Simulation summary

crystal	symmetry	system	method	result
trigonal MoSiSe₂S₂	P3m1	-	r2SCAN meta-GGA	electronic part of the relative permittivity at the r²SCAN level 9.81
monoclinic Zr₃OS₅	Cm	-	TASK	calculated energy difference ΔEg between the smallest direct and fundamental band gaps in TASK 0.18 eV
orthorhombic potassium ditelluride	Pbam	-	r2SCAN+rVV10	density ρ 3.99 g cm⁻³; ΔE vs. competing phases -14 meV atom⁻¹; E_coh per atom 2.73 eV per atom
orthorhombic InPb₄Bi	Amm2	(131) surface plane	r2SCAN meta-GGA	surface formation energy 0.29 J/m²
monoclinic Hf₂Ta₂O₉	P2/m	-	r2SCAN meta-GGA	shear modulus 56 GPa; Young's modulus of elasticity 153 GPa
trigonal Rb₂Co₂PtTe₆	P3̄1m	temperature: 300	r2SCAN meta-GGA	phonon thermal conductivity κph in the direction where it is highest, from the Boltzmann equation with r2SCAN at 300 K 2.32 W/m·K; average lattice thermal conductivity κL at 300 K without isotope scattering (Boltzmann transport equation, r2SCAN) 1.78 W/m·K; Γ_4ph/Γ_total of heat-carrying phonons at 300 K (r2SCAN, BTE) 10.0 %; phonon mean free path at 50% cumulative lattice thermal conductivity at 300 K (BTE, r2SCAN) 24.2 nm; aa component of the lattice thermal conductivity tensor at 300 K (BTE with r2SCAN force constants) 2.32 W/m·K; phonon thermal conductivity along b at 300 K from r²SCAN Boltzmann transport calculations 2.32 W/m·K
tetragonal Pd₂Ag₂Zn	I4/mmm	spin-orbit: if heavy	phonons alone in r2SCAN, at 300 K	phonon-limited electrical resistivity at 300 K (r2SCAN, including any spin-orbit correction) 2.70 μΩ cm; r2SCAN electron mean free path at 300 K, including any spin-orbit correction 45.3 nm
triclinic CsLiBe₂I₃Cl₃	P1	-	r2SCAN+rVV10	atomic volume 30.1 A^3/atom
tetragonal SrHgTi₂O₆	P4₂mc	-	r2SCANh	magnetization M 0.00 μ_B/atom
monoclinic LiAl₂NbN₄	P2₁	-	r2SCAN meta-GGA	E_form -1.33 eV per atom
monoclinic BeSnAsP	Cc	-	HSE06 hybrid DFT	calculated electronic band gap 1.39 eV
orthorhombic Hf₂V₂O₉	Cmce	temperature: 300	r2SCAN+U	κph ∥ c (300 K, BTE, r2SCAN with Hubbard U) 2.78 W/m·K
tetragonal NaAsN₂	I4̄2d	-	r2SCAN+rVV10	E_form -0.16 eV per atom
hexagonal Ti₂NbAlC₂	P6₃/mmc	-	DFT (PBEsol)	shear modulus 124 GPa; Young's modulus of elasticity 301 GPa
rhombohedral Tl₂CaS₂	R3̄m	-	r2SCAN+rVV10	magnetization M 0.00 μ_B/atom
trigonal Ga₃AlTeSe₃	P3m1	-	DD-r2SCANH with spin-orbit coupling	calculated electronic band gap 1.71 eV